Calculated properties

At the harmonic transition-state theory on RPBE//rev-vdW-DF2 level, the reaction HCHO* → HCO* + H* on Ir(111) precovered with 2.5 Me-amd per nm² (1.61 nm² cell, Me-amd: N,N'-dimethylacetamidinate) (remark: any barrier to entering the layer is left out) shows a decadic logarithm of the reactive sticking coefficient at 300 °C in the absence of blocking by the layer of -3.3.

At the r2SCAN+rVV10//rev-vdW-DF2 level, Al(C2H5)3 adsorbed on the Al-terminated (001) face of θ-CuAl2 after iodine preadsorption to 6.2 atoms per nm² (cell cross-section 1.46 nm^2) (remark: the same calculation in rev-vdW-DF2 missed its lab check on clean surfaces) shows an adsorbate binding energy (negative = attractive) of -0.70 eV.